Relaxed structures from a DFT study of these cases:
- C on Si's site with added H near the interface of SiO2 on the polar faces of 4H-SiC
- C on Si's site near the interface of SiO2 on the polar faces of 4H-SiC

They can include metastable forms and reference structures, such as a clean host or a free molecule. Learned potentials proposed many of the starting structures, and made any amorphous part.

A periodic cell (C92H9O63Si119, net moment 1 μB), relaxed in r2SCAN:
283
Lattice="11.0972 0 0 -0.4268 11.089 0 -0.8096 0.6209 25.9901" pbc="T T T"
C 4.116 4.658 0.518
C 4.93 1.636 0.65
C 3.168 7.623 0.634
C 7.958 1.036 0.725
C 1.048 5.256 0.703
C 9.357 5.883 0.694
C 10.828 0.042 0.779
C 1.904 2.355 0.752
C 10.053 2.976 0.76
C 7.056 3.888 0.773
C 6.273 6.979 0.827
C 0.172 8.257 0.794
C 8.15 8.894 0.827
C 5.275 9.836 0.79
C 2.309 10.548 0.755
H 8.562 6.565 1.003
Si 3.64 2.904 1.237
Si 2.789 5.845 1.17
Si 6.594 2.178 1.343
Si 8.785 4.238 1.345
Si 5.803 5.168 1.318
Si 1.88 8.81 1.338
Si 6.994 10.335 1.291
Si 1.448 0.635 1.379
Si 0.628 3.551 1.367
Si -0.163 6.532 1.392
Si 4.855 8.118 1.36
Si 9.935 9.424 1.4
Si 4.012 11.054 1.369
Si 9.636 1.321 1.487
C 7.459 7.702 1.551
C 2.742 5.848 3.121
C 7.79 7.39 3.058
C 6.581 2.163 3.228
C 3.612 2.905 3.161
C 0.614 3.606 3.246
C 8.733 4.361 3.22
C 5.715 5.12 3.195
C -0.238 6.566 3.249
C 4.84 8.095 3.232
C 1.882 8.81 3.225
C 7.004 10.34 3.201
C 4.014 11.048 3.245
C 1.454 0.668 3.256
C 9.589 1.388 3.321
C 9.981 9.524 3.262
Si 5.301 3.397 3.837
Si 2.331 4.131 3.813
Si 7.428 5.629 3.775
Si 4.432 6.356 3.821
Si 1.476 7.077 3.837
Si 9.537 7.804 3.813
Si 6.549 8.605 3.828
Si 6.148 0.449 3.865
Si 3.167 1.188 3.855
Si 0.197 1.897 3.91
Si 8.287 2.643 3.873
Si 10.436 4.844 3.864
Si 3.575 9.321 3.87
Si 0.599 10.027 3.875
Si 8.704 10.758 3.895
C 5.301 3.392 5.736
C 2.33 4.133 5.725
C 10.432 4.854 5.745
C 7.436 5.624 5.689
C 4.437 6.355 5.722
C 1.474 7.081 5.733
C 9.551 7.806 5.718
C 6.57 8.58 5.728
C 6.151 0.431 5.754
C 3.167 1.183 5.756
C 0.186 1.904 5.785
C 8.283 2.644 5.754
C 3.585 9.317 5.761
C 0.603 10.035 5.768
C 8.706 10.765 5.772
Si 8.714 4.378 6.344
Si 5.723 5.127 6.336
Si -0.24 6.585 6.344
Si 7.845 7.34 6.343
Si 1.465 0.676 6.398
Si 9.564 1.406 6.377
Si 6.573 2.151 6.372
Si 3.6 2.904 6.38
Si 0.626 3.636 6.369
Si 2.746 5.853 6.373
Si 4.866 8.079 6.366
Si 1.888 8.805 6.385
Si 9.989 9.533 6.376
Si 6.997 10.29 6.391
Si 4.019 11.038 6.39
C 9.564 1.402 8.25
C 0.631 3.639 8.248
C 8.717 4.372 8.228
C 5.72 5.125 8.226
C -0.229 6.594 8.227
C 7.849 7.343 8.222
C 1.466 0.679 8.287
C 6.57 2.139 8.255
C 3.602 2.897 8.279
C 2.747 5.853 8.271
C 4.873 8.075 8.261
C 1.893 8.806 8.275
C 9.996 9.54 8.266
C 7.001 10.291 8.282
C 4.021 11.032 8.286
Si 10.026 3.119 8.841
Si 6.983 3.871 8.829
Si 9.149 6.125 8.816
Si 7.862 0.929 8.912
Si 4.872 1.663 8.936
Si 1.897 2.412 8.919
Si 4.025 4.621 8.907
Si 1.039 5.358 8.9
Si 6.153 6.842 8.88
Si 3.176 7.576 8.913
Si 0.183 8.309 8.893
Si 8.284 9.055 8.895
Si 5.296 9.795 8.92
Si 2.318 10.532 8.914
Si -0.678 11.274 8.899
C 10.04 3.105 10.705
C 6.976 3.859 10.682
C 9.152 6.128 10.667
C 7.869 0.932 10.823
C 1.897 2.419 10.827
C 4.03 4.62 10.817
C 1.041 5.353 10.813
C 6.157 6.839 10.779
C 3.183 7.577 10.82
C 0.183 8.304 10.786
C 8.286 9.054 10.792
C 5.3 9.793 10.825
C 2.317 10.533 10.803
C -0.678 11.282 10.794
C 4.871 1.66 10.865
Si 8.723 4.364 11.102
Si 1.462 0.684 11.41
Si 6.597 2.174 11.449
Si 5.763 5.102 11.388
Si -0.267 6.57 11.395
Si 7.873 7.308 11.386
Si 1.887 8.808 11.42
Si 10.004 9.551 11.397
Si 7.012 10.288 11.441
Si 9.578 1.435 11.451
Si 3.592 2.911 11.497
Si 0.594 3.631 11.455
Si 2.755 5.852 11.453
Si 4.892 8.068 11.464
Si 4.013 11.007 11.481
C 8.732 4.347 12.827
C 1.469 0.685 13.269
C 5.808 5.087 13.27
C -0.292 6.541 13.299
C 7.894 7.278 13.284
C 1.871 8.803 13.297
C 10.01 9.566 13.268
C 7.015 10.286 13.331
C 9.578 1.46 13.435
C 6.613 2.184 13.383
C 0.558 3.633 13.413
C 2.776 5.865 13.362
C 4.912 8.061 13.408
C 4.014 10.988 13.405
C 3.576 2.928 13.462
Si 7.629 5.446 13.802
Si 9.589 7.822 13.85
Si 8.348 2.887 13.886
Si 10.188 4.801 13.856
Si 4.548 6.304 13.927
Si 1.413 7.079 13.901
Si 0.612 10.052 13.892
Si 8.723 10.784 13.937
Si 6.166 0.435 13.968
Si 3.157 1.155 13.965
Si 0.219 1.881 14.002
Si 5.342 3.419 13.964
Si 2.241 4.202 14.047
Si 6.656 8.533 13.968
Si 3.551 9.222 14.038
C 8.71 4.415 15.153
H 1.254 7.149 15.348
O 9.534 7.951 15.482
O 0.669 10.219 15.54
O 6.071 0.443 15.586
O 2.956 1.036 15.598
O 5.509 3.626 15.597
O 4.792 6.167 15.558
O 6.985 8.567 15.602
O 8.729 10.524 15.571
O 0.427 1.664 15.665
O 1.996 4.481 15.667
O 3.326 8.945 15.658
Si 8.483 9.011 16.138
Si 1.533 0.55 16.231
H 8.689 4.454 16.239
Si 5.191 4.917 16.525
H 10.402 1.743 17.123
Si 2.404 5.133 17.105
O 2.44 6.75 17.1
Si 3.084 8.244 17.118
Si 6.235 0.732 17.152
O 7.455 1.771 17.347
O 3.887 4.574 17.416
O 6.287 5.278 17.653
O 8.761 8.95 17.705
O 4.893 1.423 17.758
O 4.549 8.167 17.788
O 1.236 11.505 17.831
O 6.1 10.383 17.856
O 10.02 1.503 17.979
O 2.102 9.106 18.076
O 1.514 4.575 18.337
Si 8.614 2.134 18.416
O 8.74 3.757 18.536
Si 5.592 9.051 18.635
O 8.968 6.472 18.711
Si 8.405 7.979 18.944
Si 1.496 10.331 18.949
O 6.791 8.049 19.049
Si 4.573 2.197 19.15
Si 5.899 5.028 19.25
O 3.009 2.579 19.266
O 5.505 3.471 19.4
Si 8.72 5.065 19.496
Si 1.909 3.687 19.651
H 4.847 5.92 19.726
O 0.079 10.03 19.658
O 8.174 1.434 19.813
O 4.87 9.55 19.977
O 7.241 5.219 20.138
O 0.553 2.991 20.2
O 2.527 10.667 20.177
O 4.988 1.161 20.313
O 9.063 8.591 20.274
O 9.82 4.86 20.656
Si 4.083 10.757 20.683
Si -0.984 9.685 20.826
O 2.492 4.619 20.874
Si 8.694 1.155 21.314
Si -0.484 3.599 21.302
O 9.276 10.969 21.353
O 9.561 2.466 21.74
O 1.156 6.699 21.724
O -0.191 9 22.064
Si 1.722 5.239 22.165
O 4.56 10.642 22.231
O 7.383 0.916 22.263
O 0.462 4.226 22.489
Si 0.272 7.615 22.728
O 10.073 6.719 23.143
Si 5.65 11.484 23.105
O 2.606 5.505 23.498
O 5.221 1.518 23.867
O 8.945 4.368 24.048
O 1.204 7.9 24.029
O 4.152 3.693 24.239
O 9.757 1.927 24.306
O 6.735 8.179 24.311
O 2.418 10.111 24.34
O 6.178 10.596 24.341
O 0.001 11.168 24.346
O 2.616 1.578 24.368
Si 9.708 5.787 24.403
O 5.128 5.996 24.416
O 3.994 8.179 24.353
O 8.704 10.273 24.462
Si 3.721 5.172 24.632
Si 4.077 2.192 24.758
Si 2.476 8.556 24.782
Si 5.382 7.52 24.916
Si 7.294 9.59 24.927
Si 1.506 11.302 24.903
Si 9.637 11.547 24.922
Si 8.831 3.058 25.024
O 7.44 2.132 25.316
O 0.006 5.603 25.258
O 8.649 6.656 25.264
H 1.012 2.99 25.647
H 6.256 4.494 25.669
H -0.663 8.85 25.689
H 4.435 10.466 25.689

A periodic cell (C92H9O63Si119, charge +1), relaxed in r2SCAN:
283
Lattice="11.0972 0 0 -0.4268 11.089 0 -0.8096 0.6209 25.9901" pbc="T T T"
C 4.074 4.681 0.513
C 4.942 1.639 0.639
C 8.349 9.281 0.584
C 10.889 0.177 0.732
C 7.971 1.099 0.729
C 1.901 2.423 0.748
C 3.224 7.626 0.654
C 2.33 10.565 0.743
C 10.009 3.107 0.789
C 7.03 3.883 0.798
C 0.906 5.347 0.751
C 6.418 6.84 0.824
C 0.18 8.3 0.784
C 5.341 9.813 0.771
C 8.992 6.167 0.967
H 8.03 8.311 0.954
Si 3.642 2.911 1.234
Si 2.74 5.876 1.186
Si 7.047 10.402 1.247
Si 5.747 5.095 1.337
Si 1.918 8.821 1.342
Si 10.023 9.571 1.339
Si 4.047 11.036 1.35
Si 1.487 0.691 1.365
Si 6.591 2.175 1.36
Si 0.608 3.603 1.39
Si 4.956 8.082 1.361
Si 9.646 1.394 1.486
Si 8.705 4.268 1.473
Si -0.277 6.629 1.474
C 7.772 6.838 1.554
C 7.86 7.208 3.04
C 2.748 5.831 3.129
C 1.474 0.659 3.246
C 6.598 2.127 3.242
C 3.621 2.884 3.16
C 5.72 5.076 3.214
C 4.879 8.052 3.219
C 1.906 8.794 3.224
C 9.996 9.507 3.222
C 7.046 10.291 3.166
C 4.04 11.02 3.228
C 9.61 1.374 3.32
C 0.623 3.599 3.263
C 8.734 4.313 3.307
C -0.218 6.556 3.299
Si 2.344 4.111 3.83
Si 4.443 6.32 3.834
Si 9.578 7.776 3.834
Si 6.595 8.534 3.776
Si 6.173 0.401 3.862
Si 3.188 1.161 3.855
Si 0.218 1.881 3.921
Si 8.301 2.588 3.916
Si 5.302 3.351 3.862
Si 10.453 4.822 3.911
Si 7.421 5.52 3.879
Si 1.503 7.064 3.858
Si 3.607 9.297 3.863
Si 0.62 10.014 3.871
Si 8.733 10.735 3.885
C 6.174 0.394 5.748
C 2.346 4.109 5.735
C 7.443 5.581 5.746
C 4.453 6.324 5.727
C 1.493 7.06 5.744
C 9.567 7.788 5.724
C 6.609 8.534 5.686
C 3.188 1.155 5.754
C 0.204 1.882 5.791
C 8.298 2.607 5.782
C 5.315 3.358 5.751
C 10.446 4.832 5.775
C 3.612 9.287 5.751
C 0.622 10.013 5.761
C 8.729 10.741 5.762
Si 1.484 0.652 6.405
Si 9.585 1.375 6.394
Si 6.587 2.113 6.391
Si 3.613 2.873 6.396
Si 0.645 3.611 6.391
Si 8.733 4.339 6.383
Si 5.724 5.092 6.371
Si 2.761 5.829 6.39
Si -0.22 6.566 6.365
Si 7.867 7.312 6.361
Si 4.893 8.049 6.359
Si 1.91 8.785 6.391
Si 10.009 9.514 6.385
Si 7.024 10.254 6.381
Si 4.04 11.008 6.394
C 5.729 5.098 8.245
C -0.215 6.574 8.238
C 7.865 7.32 8.23
C 1.482 0.657 8.289
C 9.581 1.376 8.259
C 6.582 2.111 8.265
C 3.615 2.872 8.288
C 0.646 3.616 8.261
C 8.732 4.345 8.25
C 2.761 5.83 8.28
C 4.895 8.053 8.253
C 1.91 8.786 8.275
C 10.013 9.519 8.269
C 7.018 10.261 8.273
C 4.038 11.008 8.285
Si 6.994 3.844 8.847
Si 9.164 6.103 8.833
Si 7.877 0.901 8.92
Si 4.884 1.639 8.949
Si 1.911 2.389 8.934
Si 10.041 3.093 8.859
Si 4.034 4.596 8.926
Si 1.053 5.337 8.915
Si 6.167 6.82 8.893
Si 3.193 7.556 8.918
Si 0.2 8.29 8.904
Si 8.3 9.033 8.905
Si 5.313 9.772 8.923
Si 2.335 10.511 8.921
Si -0.661 11.251 8.911
C 10.052 3.086 10.716
C 6.986 3.839 10.694
C 9.163 6.112 10.678
C 7.88 0.911 10.827
C 1.909 2.401 10.835
C 4.039 4.601 10.829
C 1.052 5.337 10.822
C 6.169 6.822 10.787
C 3.197 7.56 10.822
C 0.196 8.287 10.791
C 8.298 9.036 10.798
C 5.313 9.775 10.825
C 2.33 10.516 10.805
C -0.665 11.263 10.8
C 4.881 1.642 10.872
Si 8.734 4.346 11.115
Si 1.474 0.666 11.418
Si 5.773 5.085 11.401
Si -0.256 6.555 11.409
Si 7.883 7.292 11.401
Si 1.899 8.791 11.427
Si 10.016 9.534 11.406
Si 9.589 1.416 11.46
Si 6.608 2.155 11.461
Si 3.602 2.893 11.512
Si 0.605 3.615 11.466
Si 2.766 5.837 11.464
Si 4.905 8.053 11.473
Si 7.022 10.27 11.451
Si 4.025 10.989 11.488
C 8.741 4.334 12.837
C 1.478 0.671 13.272
C 5.817 5.076 13.279
C -0.284 6.53 13.31
C 7.902 7.266 13.297
C 1.88 8.791 13.3
C 10.017 9.552 13.274
C 7.022 10.275 13.339
C 9.586 1.447 13.434
C 6.622 2.171 13.391
C 0.567 3.622 13.417
C 2.784 5.854 13.368
C 4.921 8.05 13.414
C 4.022 10.975 13.407
C 3.585 2.915 13.472
Si 7.638 5.433 13.814
Si 8.358 2.874 13.895
Si 10.197 4.788 13.866
Si 4.555 6.295 13.935
Si 1.422 7.068 13.91
Si 9.597 7.811 13.866
Si 0.619 10.04 13.897
Si 8.731 10.774 13.941
Si 6.17 0.425 13.978
Si 3.165 1.141 13.973
Si 0.228 1.87 13.998
Si 5.35 3.408 13.975
Si 6.664 8.523 13.982
Si 3.558 9.212 14.042
Si 2.248 4.191 14.057
C 8.722 4.402 15.162
H 1.263 7.144 15.357
O 9.539 7.949 15.497
O 0.668 10.211 15.543
O 6.052 0.443 15.594
O 2.958 1.02 15.604
O 5.516 3.625 15.606
O 4.792 6.163 15.564
O 6.992 8.569 15.615
O 8.738 10.524 15.573
O 0.432 1.662 15.657
O 1.994 4.483 15.674
O 3.329 8.945 15.658
Si 1.528 0.545 16.23
H 8.702 4.444 16.248
Si 8.491 9.015 16.151
Si 5.189 4.915 16.534
H 10.405 1.787 17.072
Si 2.403 5.138 17.111
O 2.457 6.754 17.105
Si 3.085 8.254 17.122
Si 6.213 0.783 17.153
O 7.442 1.821 17.306
O 3.882 4.565 17.421
O 4.876 1.506 17.741
O 6.279 5.295 17.66
O 8.765 8.982 17.719
O 4.548 8.203 17.796
O 1.21 11.513 17.833
O 10.018 1.572 17.933
O 6.067 10.446 17.889
O 2.087 9.113 18.07
O 1.501 4.604 18.345
Si 8.609 2.193 18.364
O 8.733 3.812 18.524
Si 5.58 9.094 18.648
O 8.963 6.511 18.719
Si 1.47 10.332 18.939
Si 8.398 8.014 18.958
Si 4.557 2.254 19.149
O 6.785 8.099 19.059
O 2.999 2.649 19.331
Si 5.89 5.067 19.259
O 5.499 3.512 19.434
Si 8.709 5.106 19.5
Si 1.876 3.746 19.681
H 4.836 5.964 19.724
O 0.068 10.013 19.668
O 8.167 1.488 19.755
O 4.848 9.566 20
O 7.231 5.266 20.146
O 0.527 3.028 20.227
O 2.496 10.696 20.159
O 4.98 1.18 20.274
O 9.051 8.602 20.305
O 9.794 4.895 20.678
Si 4.045 10.791 20.652
Si 10.09 9.716 20.834
O 2.39 4.729 20.905
Si 8.665 1.198 21.252
Si -0.522 3.625 21.321
O 9.249 11.019 21.297
O 9.511 2.497 21.745
O 0.92 6.709 21.849
O -0.247 9.085 22.129
O 7.332 0.97 22.166
Si 1.611 5.287 22.218
O 4.468 10.723 22.219
O 0.399 4.226 22.546
Si 0.138 7.705 22.85
Si 5.596 11.587 23.009
O 9.84 6.995 23.379
O 2.553 5.588 23.519
O 5.244 1.659 23.795
O 8.755 4.55 24.118
O 1.177 7.949 24.09
O 4.093 3.75 24.246
O 8.722 10.524 24.228
O 6.128 10.706 24.242
O 9.815 2.151 24.33
O 6.765 8.326 24.292
O 2.438 10.119 24.345
O 0.033 11.29 24.311
O 2.653 1.594 24.357
O 5.146 6.017 24.36
O 4.05 8.205 24.449
Si 3.705 5.239 24.608
Si 9.44 5.977 24.563
Si 4.092 2.241 24.735
Si 7.346 9.811 24.749
Si 10.098 0.633 24.845
Si 2.499 8.569 24.8
Si 5.479 7.521 24.885
Si 1.534 11.327 24.885
Si 8.79 3.192 25.04
O 7.463 2.181 25.321
O -0.216 5.773 25.324
O 8.277 6.685 25.53
H 1.009 3.048 25.642
H 6.267 4.489 25.695
H -0.635 8.857 25.679
H 4.49 10.433 25.669

A periodic cell (C92H9O63Si119, charge +1), relaxed in r2SCAN:
283
Lattice="11.0972 0 0 -0.4268 11.089 0 -0.8096 0.6209 25.9901" pbc="T T T"
H 6.727 5.94 0.35
C 4.042 4.654 0.513
C 4.93 1.622 0.645
C 3.203 7.611 0.605
C 7.961 1.013 0.721
C 1.861 2.395 0.747
C 0.899 5.33 0.729
C 6.455 6.966 0.684
C 8.267 8.847 0.745
C 2.315 10.57 0.742
C 10.826 0.122 0.762
C 9.97 3.101 0.788
C 7.005 3.867 0.798
C 0.202 8.302 0.786
C 5.31 9.782 0.77
C 9.038 6.239 0.897
Si 3.607 2.872 1.243
Si 2.708 5.866 1.173
C 7.914 7.368 1.349
Si 4.896 8.063 1.329
Si 1.911 8.826 1.332
Si 7.047 10.266 1.263
Si 1.446 0.662 1.377
Si 6.591 2.13 1.362
Si 0.576 3.595 1.38
Si 8.697 4.375 1.417
Si 5.662 4.988 1.397
Si 9.98 9.484 1.37
Si 4.033 11.026 1.355
Si 9.618 1.385 1.492
Si -0.274 6.634 1.452
C 7.879 7.331 3.013
C 2.739 5.842 3.116
C 6.591 2.143 3.237
C 3.615 2.892 3.159
C 5.715 5.106 3.218
C 4.886 8.051 3.19
C 1.911 8.804 3.216
C 10.006 9.527 3.242
C 7.037 10.31 3.17
C 4.036 11.028 3.228
C 1.466 0.67 3.251
C 9.596 1.394 3.321
C 0.611 3.612 3.253
C 8.728 4.357 3.266
C -0.223 6.579 3.288
Si 2.33 4.122 3.822
Si 7.45 5.621 3.805
Si 4.428 6.341 3.83
Si 9.569 7.81 3.84
Si 6.61 8.561 3.778
Si 6.171 0.417 3.859
Si 3.181 1.168 3.856
Si 0.206 1.896 3.918
Si 8.295 2.631 3.896
Si 5.301 3.36 3.863
Si 10.443 4.849 3.891
Si 1.491 7.077 3.851
Si 3.61 9.302 3.854
Si 0.622 10.027 3.874
Si 8.729 10.753 3.887
C 6.171 0.411 5.744
C 5.312 3.377 5.744
C 2.341 4.124 5.726
C 7.442 5.616 5.703
C 4.447 6.342 5.718
C 1.491 7.074 5.738
C 9.568 7.806 5.731
C 6.6 8.554 5.688
C 3.612 9.298 5.743
C 3.185 1.169 5.752
C 0.2 1.897 5.787
C 8.294 2.634 5.766
C 10.442 4.85 5.76
C 0.623 10.027 5.762
C 8.725 10.757 5.762
Si 1.48 0.666 6.403
Si 9.578 1.396 6.386
Si 6.587 2.132 6.382
Si 3.609 2.89 6.39
Si 0.637 3.628 6.382
Si 8.725 4.368 6.361
Si 5.732 5.116 6.35
Si 2.756 5.843 6.384
Si -0.224 6.582 6.36
Si 7.864 7.331 6.353
Si 4.891 8.065 6.358
Si 1.909 8.797 6.387
Si 10.007 9.53 6.385
Si 7.019 10.271 6.381
Si 4.039 11.022 6.389
C 8.727 4.363 8.235
C 5.73 5.114 8.23
C -0.215 6.587 8.234
C 7.862 7.334 8.225
C 1.479 0.671 8.287
C 9.576 1.392 8.253
C 6.581 2.126 8.257
C 3.613 2.886 8.282
C 0.643 3.63 8.254
C 2.759 5.843 8.274
C 4.891 8.065 8.251
C 1.909 8.799 8.272
C 10.011 9.534 8.268
C 7.015 10.276 8.272
C 4.035 11.02 8.28
Si 10.037 3.109 8.85
Si 6.993 3.859 8.837
Si 9.161 6.117 8.825
Si 7.874 0.915 8.915
Si 4.882 1.651 8.942
Si 1.908 2.402 8.928
Si 4.035 4.61 8.917
Si 1.051 5.35 8.911
Si 6.166 6.833 8.887
Si 3.191 7.568 8.915
Si 0.198 8.303 8.9
Si 8.298 9.046 8.902
Si 5.311 9.784 8.92
Si 2.332 10.524 8.918
Si -0.664 11.266 8.908
C 10.05 3.097 10.709
C 6.985 3.85 10.686
C 9.162 6.121 10.672
C 7.878 0.922 10.823
C 1.907 2.411 10.831
C 4.039 4.611 10.821
C 1.051 5.345 10.818
C 6.167 6.831 10.782
C 3.195 7.569 10.819
C 0.195 8.297 10.789
C 8.297 9.047 10.795
C 5.311 9.784 10.823
C 2.328 10.526 10.804
C -0.667 11.275 10.797
C 4.88 1.651 10.867
Si 8.732 4.357 11.11
Si 1.472 0.676 11.417
Si 5.772 5.094 11.396
Si -0.257 6.564 11.403
Si 7.882 7.301 11.394
Si 1.898 8.8 11.426
Si 10.015 9.544 11.403
Si 7.021 10.28 11.448
Si 9.587 1.427 11.458
Si 6.606 2.164 11.456
Si 3.601 2.903 11.505
Si 0.603 3.624 11.463
Si 2.765 5.845 11.46
Si 4.903 8.061 11.47
Si 4.023 10.998 11.486
C 8.739 4.34 12.833
C 1.478 0.678 13.273
C 5.816 5.081 13.275
C -0.284 6.535 13.304
C 7.901 7.272 13.29
C 1.88 8.797 13.3
C 10.018 9.56 13.272
C 7.021 10.281 13.337
C 9.586 1.454 13.436
C 6.621 2.177 13.387
C 0.566 3.627 13.417
C 2.784 5.859 13.366
C 4.921 8.054 13.412
C 4.021 10.98 13.407
C 3.584 2.922 13.466
Si 7.637 5.439 13.809
Si 8.356 2.88 13.891
Si 10.196 4.795 13.862
Si 4.555 6.298 13.934
Si 1.422 7.073 13.907
Si 9.597 7.817 13.858
Si 0.62 10.046 13.898
Si 8.73 10.779 13.941
Si 6.169 0.43 13.977
Si 3.165 1.148 13.971
Si 0.227 1.874 14.006
Si 5.349 3.412 13.97
Si 6.664 8.527 13.975
Si 3.558 9.215 14.043
Si 2.248 4.196 14.054
C 8.719 4.409 15.159
H 1.262 7.145 15.355
O 9.54 7.949 15.489
O 0.678 10.214 15.545
O 6.051 0.446 15.594
O 2.963 1.032 15.603
O 5.512 3.619 15.603
O 4.793 6.159 15.564
O 6.992 8.566 15.608
O 8.737 10.523 15.574
O 0.431 1.659 15.668
O 1.997 4.479 15.673
O 3.334 8.938 15.662
Si 8.491 9.011 16.144
Si 1.539 0.548 16.236
H 8.699 4.449 16.245
Si 5.189 4.908 16.532
H 10.391 1.728 17.123
Si 2.404 5.128 17.113
O 2.45 6.745 17.11
Si 3.088 8.241 17.124
Si 6.217 0.746 17.16
O 7.436 1.792 17.333
O 3.885 4.56 17.424
O 6.282 5.274 17.661
O 8.767 8.959 17.711
O 4.879 1.432 17.787
O 4.55 8.176 17.802
O 1.24 11.508 17.839
O 6.094 10.4 17.866
O 10.001 1.508 17.981
O 2.101 9.104 18.078
O 1.509 4.578 18.347
Si 8.596 2.15 18.401
O 8.734 3.77 18.538
Si 5.594 9.063 18.642
O 8.967 6.478 18.712
Si 8.406 7.985 18.945
Si 1.499 10.329 18.95
O 6.794 8.062 19.055
Si 4.564 2.209 19.18
O 3.003 2.607 19.327
Si 5.89 5.034 19.256
O 5.504 3.477 19.427
Si 8.708 5.077 19.497
Si 1.883 3.706 19.675
H 4.835 5.926 19.73
O 0.084 10.028 19.664
O 8.137 1.456 19.797
O 4.883 9.558 19.995
O 7.231 5.236 20.144
O 0.528 2.998 20.219
O 2.529 10.66 20.184
O 4.977 1.169 20.344
O 9.069 8.586 20.281
O 9.797 4.868 20.672
Si 4.081 10.758 20.692
Si -0.996 9.702 20.816
O 2.413 4.668 20.908
Si 8.665 1.162 21.287
Si -0.523 3.596 21.31
O 9.254 10.988 21.317
O 9.515 2.47 21.75
O 0.987 6.684 21.806
O -0.227 9.053 22.094
Si 1.62 5.242 22.202
O 7.368 0.911 22.252
O 4.55 10.635 22.251
O 0.394 4.203 22.533
Si 0.152 7.66 22.786
Si 5.639 11.503 23.096
O 9.88 6.897 23.266
O 2.53 5.509 23.532
O 5.215 1.557 23.835
O 8.723 4.55 24.145
O 1.143 7.922 24.058
O 6.722 8.291 24.112
O 9.737 2.1 24.341
O 4.191 3.739 24.27
O 3.962 8.283 24.264
O 2.357 10.148 24.318
O -0.014 11.32 24.323
O 2.623 1.633 24.366
O 5.068 6.075 24.377
O 8.713 10.41 24.382
O 6.177 10.668 24.379
Si 9.469 5.976 24.52
Si 3.685 5.201 24.617
Si 4.091 2.221 24.748
Si 5.372 7.633 24.704
Si 2.435 8.595 24.748
Si 7.344 9.651 24.844
Si 10.047 0.599 24.892
Si 1.488 11.366 24.888
Si 8.748 3.18 25.051
O 7.409 2.172 25.327
O -0.197 5.739 25.297
O 8.419 6.862 25.434
H 0.979 3.025 25.641
H 6.202 4.471 25.693
H -0.642 8.869 25.682
H 4.466 10.425 25.669
